First-principles data

Calculations on Y3Pd2Cd (space group P4/mmm, tetragonal) with SevenNet-0 (machine-learned potential) yield an elastic constant C44 of 20.32 GPa, a Hill-averaged Poisson ratio of 0.390, a longitudinal sound speed in the polycrystalline material of 3.690 km s⁻¹, a shear sound speed (polycrystalline) of 1.566 km s⁻¹ and a Debye temperature from elastic constants of 184.3 K. With GGA-PBEsol, we obtain for B6P2AsSb3 (space group P3m1) an elastic constant C44 of 86.33 GPa, a Hill-averaged Poisson ratio of 0.185, a Vickers hardness (empirical model) of 15.12 GPa, a longitudinal sound speed in the polycrystalline material of 7.046 km s⁻¹, a shear sound speed (polycrystalline) of 4.380 km s⁻¹ and a Debye temperature from elastic constants of 582.5 K.